- V1 Zr1 (P4/nmm, #129): HSE03 calculated band-gap energy 0.00 eV
- ZrNbIn (I4mm): HSE06 calculated band-gap energy 0.00 eV